Calculated properties

We ran r2SCAN+rVV10 on the cesium neptunium tin selenide CsNpSnSe3 (P21/m, monoclinic) and found that its electron density-of-states effective mass is 0.55 mₑ, its CB effective density of states at room temperature is 1e+19 cm⁻³, its gap to the next-higher conduction band in the same spin channel is 0.58 eV, its energy of the opposite-spin conduction band minimum above the CBM is 0.06 eV, its effective mass of holes is 0.91 mₑ and its valence band DOS mass is 1.9 mₑ. We ran r2SCAN+U+rVV10 on the thallium mercury manganese chloride TlHg2MnCl8 (P-1, triclinic) and found that its electron density-of-states effective mass is 8.2 mₑ, its CB effective density of states at room temperature is 5.9e+20 cm⁻³, its gap to the next-higher conduction band in the same spin channel is 1.49 eV, its effective mass of holes is 8.0 mₑ, its valence band DOS mass is 8.4 mₑ and its effective DOS Nv (T = 300 K) is 6.1e+20 cm⁻³.